First-principles data

| formula | space group | functional | result |
|---|---|---|---|
| filled skutterudite CeFe4P12 | Im-3 | DFT (r2SCAN) | min ω<sub>opt</sub>(Γ) 109 cm^-1; ω<sub>max</sub>(Γ) without LO-TO splitting 421 cm^-1 |
| Ag<sub>2</sub>Tl<sub>2</sub>SiS<sub>4</sub> | C2/c | r2SCAN+rVV10 | min ω<sub>opt</sub>(Γ) 23 cm^-1; ω<sub>max</sub>(Γ) without LO-TO splitting 516 cm^-1 |
| Tl<sub>2</sub>SiF<sub>6</sub> (thallium hexafluorosilicate) | Fm-3m | r2SCAN+rVV10 | min ω<sub>opt</sub>(Γ) 51 cm^-1; maximum zone-center phonon frequency with LO-TO splitting 767 cm^-1 |
| BOF (boron oxyfluoride) | Pmn2<sub>1</sub> | r2SCAN+D4 | min ω<sub>opt</sub>(Γ) 200 cm^-1; maximum zone-center phonon frequency with LO-TO splitting 1440 cm^-1 |
| Pt<sub>3</sub>S<sub>2</sub>Cl<sub>2</sub> | Immm | r2SCAN+D4 | min ω<sub>opt</sub>(Γ) 32 cm^-1; ω<sub>max</sub>(Γ) without LO-TO splitting 501 cm^-1 |
| RbCdCl<sub>3</sub> (rubidium cadmium chloride) | P4/mmm | r2SCAN+rVV10 | min ω<sub>opt</sub>(Γ) -10 cm^-1; maximum zone-center phonon frequency with LO-TO splitting 328 cm^-1 |
| MgIn2Se4 | I-42m | r2SCAN+rVV10 | min ω<sub>opt</sub>(Γ) 65 cm^-1; maximum zone-center phonon frequency with LO-TO splitting 304 cm^-1 |
| CsCl-type thallium(I) iodide | Pm-3m | r2SCAN+rVV10 | min ω<sub>opt</sub>(Γ) 35 cm^-1; maximum zone-center phonon frequency with LO-TO splitting 88 cm^-1 |
| NaAgPb2F6 | R3 | r2SCAN+rVV10 | min ω<sub>opt</sub>(Γ) 78 cm^-1; maximum zone-center phonon frequency with LO-TO splitting 374 cm^-1 |
| NiHgS<sub>2</sub> | C2/m | r2SCAN+rVV10 | min ω<sub>opt</sub>(Γ) 66 cm^-1; ω<sub>max</sub>(Γ) without LO-TO splitting 364 cm^-1 |
| Hg<sub>4</sub>CsCl<sub>5</sub> | Cm | r2SCAN+rVV10 | min ω<sub>opt</sub>(Γ) 20 cm^-1; maximum zone-center phonon frequency with LO-TO splitting 275 cm^-1 |
| WCoP | Pnma | DFT (r2SCAN) | min ω<sub>opt</sub>(Γ) 109 cm^-1; ω<sub>max</sub>(Γ) without LO-TO splitting 451 cm^-1 |